{"compound": "BaZrSb6", "space_group": "C2/m", "system": "+2.4% (001) biaxial strain", "method": "DFT-PBE", "remark": "doubtful", "density of states within about 0.2 eV of the Fermi energy [states/eV per atom]": 0.304}
{"compound": "Mg3Sn", "space_group": "P63/mmc", "method": "DFT-PBEsol", "density of states within about 0.2 eV of the Fermi energy [states/eV per atom]": 0.453}
{"compound": "PtNiAlAs", "space_group": "Pmn21", "method": "DFT-PBE", "density of states within about 0.2 eV of the Fermi energy [states/eV per atom]": 0.318}
{"compound": "AgCuAu", "space_group": "I4mm", "system": "at 16 GPa", "method": "DFT (LDA)", "density of states within about 0.2 eV of the Fermi energy [states/eV per atom]": 0.252, "mean Fermi velocity ⟨vF⟩ [10⁵ m/s]": 11.12}
{"compound": "Cu6ZnBi", "space_group": "Pmm2", "system": "-1% (010) biaxial strain", "method": "DFT-PBE", "density of states within about 0.2 eV of the Fermi energy [states/eV per atom]": 0.303, "strain energy Es [meV per atom]": 0.584, "mean biaxial stress (tension positive) [GPa]": -0.611}
{"compound": "VSTe", "space_group": "P-3m1", "method": "DFT-PBE", "density of states within about 0.2 eV of the Fermi energy [states/eV per atom]": 0.617, "degree of spin polarisation around EF [%]": -15.17, "max. atomic spin moment ms [μB]": 0.486}
{"compound": "Zr2InC MAX phase", "space_group": "P63/mmc", "system": "biaxially strained by +2% in the (0001) plane, cell otherwise fixed", "method": "DFT (LDA)", "remark": "doubtful: the average over energy may be far from the value at the Fermi level itself, and can even change the other way", "density of states within about 0.2 eV of the Fermi energy [states/eV per atom]": 0.292}
{"compound": "dilithium peroxide", "space_group": "P42/mmc", "system": "cell parameters taken from AgO", "method": "DFT (LDA)", "density of states within about 0.2 eV of the Fermi energy [states/eV per atom]": 1.213, "mean Fermi velocity ⟨vF⟩ [10⁵ m/s]": 2.413}
{"compound": "1T-titanium(IV) selenide", "space_group": "P-3m1", "system": "pressurized to 2 GPa", "method": "LDA (VWN)", "density of states within about 0.2 eV of the Fermi energy [states/eV per atom]": 0.331, "mean Fermi velocity ⟨vF⟩ [10⁵ m/s]": 4.493}
{"compound": "Hf2TaS3Se3", "space_group": "P3m1", "method": "PBE+D3(BJ)", "density of states within about 0.2 eV of the Fermi energy [states/eV per atom]": 0.290}
{"compound": "RuPd2Co3Si3", "space_group": "Amm2", "system": "under +2.25% shear between [001] and [100]", "method": "DFT-PBEsol", "density of states within about 0.2 eV of the Fermi energy [states/eV per atom]": 0.882, "degree of spin polarisation around EF [%]": -29.72, "max. atomic spin moment ms [μB]": 0.778, "strain energy Es [meV per atom]": 1.913, "σ_shear [GPa]": 2.221}
{"compound": "rhombohedral dichromium triselenide", "space_group": "R-3", "method": "DFT-PBE", "remark": "doubtful", "density of states within about 0.2 eV of the Fermi energy [states/eV per atom]": 0.153, "degree of spin polarisation around EF [%]": 98.97}